GGA-PBEsol predicts that a neutral Mn vacancy in Ca3MnN3 (Cmcm) (56-atom cell) (remark: doubtful: the moment doesn't fit the electron count, so bands are partly filled on this k-mesh) has a net spin moment of the cell of 2.182 μB and a largest spin moment on one atom of 1.184 μB.